| Compound | Symmetry | Functional | Remark | net spin moment [Bohr magnetons per atom] | measured |
|---|---|---|---|---|---|
| Ba8Ag7PbTe8F8 | I-4m2 | r2SCAN+rVV10 | the magnetic order is undecided | 0.0 | - |
| Na3SmCl6 | R3 | r2SCAN+rVV10 | 4f moments left out | 0.0 | - |
| Ta4CoNi | I422 | r2SCAN | - | 0.0 | - |
| SrCdSb | C2/m | r2SCAN+rVV10 | - | 0.0 | - |
| Cs24LaPr7O24 | Cm | r2SCAN0 | 4f moments left out | 0.0 | - |
| MnCr2O4 | Fd-3m | HSE06 | - | 0.3 | saturation moment per atom = 0.166 μB (spinel) |
| BaCa2Ga6O12 | P-6 | HSE06 | - | 0.0 | - |
| Sn15MoTe16 | Im-3m | r2SCAN+rVV10 | - | 0.1 | - |
| Al2BiAs | I-42d | HSE06+D3 | - | 0.0 | - |
| Pd7Se4 | P21212 | r2SCAN+rVV10 | - | 0.0 | - |
| Sr2ZnMoO6 | I4/m | r2SCAN+rVV10 | - | 0.0 | - |
| Bi3ScS6 | R-3 | HSE06+D3 | - | 0.0 | - |
| FePd13 | C2/m | r2SCAN | - | 0.6 | - |
| Sr5SnNb36O96 | Pm | r2SCAN | - | 0.0 | - |
| Sc2InSe4 | Cmcm | r2SCAN+rVV10 | - | 0.0 | - |
| rutile-type tungsten dioxide | - | r2SCAN | - | 0.0 | - |
| Ti5SiSb2 | I4/mcm | PBEsol | - | 0.0 | - |
| ThPdSi | P63mc | PBEsol | - | 0.0 | - |
| Y16Mo15O44(AsO4) | P-1 | r2SCAN+U | - | 0.0 | - |
| Ca8Mo15O28(AsO4) | C2 | r2SCAN+U | the magnetic order is undecided | 0.1 | - |
| Sc2In2N | R-3m | r2SCAN | - | 0.0 | - |
| Ba24CrSi7O40 | I-4m2 | r2SCAN | the magnetic order is undecided | 0.0 | - |
| In2SnO5 | Pnma | HSE06 | - | 0.0 | - |
| Sr16Ge15RuO48 | Fm-3m | r2SCANh | the magnetic order is undecided | 0.0 | - |
| scheelite-type CaZnF4 | - | r2SCAN | - | 0.0 | - |
| zircon-type lutetium phosphate | I41/amd | r2SCAN+rVV10 | - | 0.0 | - |
| VNi12Ge3 | Im-3m | r2SCAN | - | 0.0 | - |
| ZrCo2 | Fd-3m | PBEsol | - | 0.0 | - |
| MgIn3Ru4O16 | P2 | r2SCAN | - | 0.0 | - |
| TaVO4 | I41md | HSE06 | - | 0.3 | - |
| CsInI2 | P21/c | r2SCAN+rVV10 | - | 0.0 | - |
| thiospinel NiRh2S4 | - | r2SCAN | - | 0.0 | - |